crystal	space group	system	method	remark	result
ScAgTe2	P-3m1, no. 164	(10-10) surface, 10.8 Å thick layer	HSE06	-	calculated band gap 1.20 eV
Ga5As4Sb	I-4	neutral Sb interstitial, 40-atom cell, from the pure elements	LDA	doubtful: it includes the strain energy of another functional's geometry	formation energy 3.34 eV
Mg6Pt2Ag	P-3m1, no. 164	(10-10) surface, 11.9 Å thick layer	WC	-	density of states within about 0.2 eV of the Fermi level 0.357 states/eV per atom
VPt14Ni	P4/mmm	neutral Pt vacancy (site 4 of 5), 32-atom cell	r2SCAN+rVV10	-	density of states within about 0.4 eV of the Fermi level 1.074 states/eV per atom; spin polarisation near the Fermi level -8.77 %; net spin moment of the cell 4.106 μB; largest spin moment on one atom 1.083 μB
Pd2Ni2Zn3	R-3m, no. 166	(10-11) surface, 3.5 Å thick layer	r²SCAN	-	density of states within about 0.2 eV of the Fermi level 0.486 states/eV per atom
LaPtI	P-3m1, no. 164	two-dimensional structure, 2-layer-thick film	rVV10	-	calculated band gap 1.23 eV
TiV3O8	Pm	Cr substituting for V (site 1 of 3), 1 in 6	r2SCAN0	doubtful	calculated widest gap near the Fermi level 3.786 eV
Hf4VS8Se2	Cm	sheet, 1 layer	HISS	doubtful: the reference from which the result counts may be unsound	ionization energy 6.90 eV
layered antiperovskite Na4OI2	-	Te on the I site, 1/10 substitution	r2SCAN+D3(BJ)	-	net spin moment of the cell 1 μB; largest spin moment on one atom 0.255 μB
Ti2BN	Cmcm	-	LDA	-	density of states within about 0.4 eV of the Fermi level 0.387 states/eV per atom
GaAlBAs3	Pm, no. 6	S on the As site (site 6 of 6), 1/24 substitution	PBEsol	doubtful	substitution energy 0.50 eV
Th5Pb4	P6_3/mcm, no. 193	Cd on the Pb site (8-fold site), 1/16 substitution	PBEsol	-	density of states within about 0.4 eV of the Fermi level 0.906 states/eV per atom
Zr5MnSb2	I4/mcm, no. 140	(100) surface, 11.0 Å thick layer	r²SCAN	doubtful: it includes the strain energy of another functional's geometry	surface energy 1.30 J/m2
Li2ZnSiS4	I-4, no. 82	(100) surface, 11.1 Å thick layer	HISS	-	ionization energy 7.46 eV
Gd2CoAl4Ge2	I4/mmm, no. 139	-	MACE-MPA-0 (machine-learned potential)	-	formation energy -0.66 eV/atom
SrAgCu2Sb2	P-3m1, no. 164	Hf on the Sr site, 1/4 substitution	PBEsol	-	density of states within about 0.4 eV of the Fermi level 0.288 states/eV per atom